ZnZrNb₂O₈ (space group C2/c, #15), temperature: 300; Boltzmann equation in r2SCAN; mean lattice thermal conductivity at 300 K by the Boltzmann equation in r2SCAN 2.50 W/(m K); lattice thermal conductivity in r2SCAN at 300 K in the worst direction 1.63 W/(m K); ratio of the best direction's lattice thermal conductivity to the worst's at 300 K by the Boltzmann equation in r2SCAN 1.99; mean width of the phonons, as a share of their frequency, at 300 K by the Boltzmann equation in r2SCAN 3.19 %; share of the lattice thermal conductivity that is tunnelling between modes at 300 K by the Boltzmann equation in r2SCAN 28.73 %
CuMgInTe3 (space group I-42d), temperature: 300; Boltzmann equation in r2SCAN+rVV10; mean lattice thermal conductivity at 300 K by the Boltzmann equation in r2SCAN 6.06 W/(m K); lattice thermal conductivity in its worst direction at 300 K by the Boltzmann equation in r2SCAN 4.92 W/(m K); ratio of the best direction's lattice thermal conductivity to the worst's at 300 K by the Boltzmann equation in r2SCAN 1.35; mean width of the phonons, as a share of their frequency, in r2SCAN with dispersion forces at 300 K 1.4 %; share of the lattice thermal conductivity that is tunnelling between modes at 300 K by the Boltzmann equation in r2SCAN 4.04 %